Task: estimate the r²SCAN ΔSCF result for an O atom (neighbours Ga at 1.89 Å (which has 4 O), Ga at 1.96 Å (4 O), Ga at 2.01 Å (4 O); 1.77 Å from the defect) at an O vacancy (charge +2; the missing O was bonded to 2 Ga and 1 Zn; nearest metals Ga at 1.8 Å, Ga at 2.0 Å, Zn at 2.3 Å, Zn at 3.0 Å and Zn at 3.7 Å) in low-density a-InGaZnO4 (ρ = 5.24 g/cm³) (remark: not checked against measurements; a learned potential made the glass; includes a lasting rearrangement of the glass; without the cell's charged background, about 0.2 eV higher per unit of positive charge).
Answer: O 1s XPS binding energy shift vs. the mean over O atoms in the defect-free film 0.69 eV

Task: estimate the HSE06 ΔSCF result for an O atom (bonded to 3 Al at 1.78 to 1.91 Å; 2.8 Å from the defect's centre; 4.1 Å into the amorphous Al2O3 from the interface) at an O vacancy (charge +2; 5.8 Å into the amorphous Al2O3 from the interface) in a stack of Al2O3 on cation-terminated In0.5Ga0.5As(001) (remark: atoms' shifts narrowly missed their lab check; one small model of the interface; the alloy is an ordered stand-in; atoms move off their sites).
Answer: O 1s chemical shift relative to the same atom in the absence of the defect 0.24 eV